Computed values

* cubic KCaCoH6 (space group F-43m): LAK theoretical E_g 2.71 eV
* Si7C (space group Pmm2), -2.4% uniaxial strain along [100]: DFT (LDA) theoretical E_g 0.00 eV
* tetragonal Mg4SnSiO8 (space group I-4): DFT-HSE06 theoretical E_g 4.69 eV
* trigonal RbGaBiH (space group P3m1): DFT-HSE06 theoretical E_g 0.33 eV
* GaNbO4 (space group I-4), +2% uniaxial strain along [110], other dimensions held: evGW0@PBEsol theoretical E_g 7.29 eV
* LuSeH (space group P-6m2): DFT (LDA) theoretical E_g 1.07 eV
* tetragonal Ni2PdIn (space group P4/mmm): DFT-HSE06 (remark: doubtful: it relaxed to a cell whose proportions differ from the given one's by over 8%) theoretical E_g 0.00 eV
* orthorhombic WIrNiSi3 (space group Pmm2): HISS theoretical E_g 0.00 eV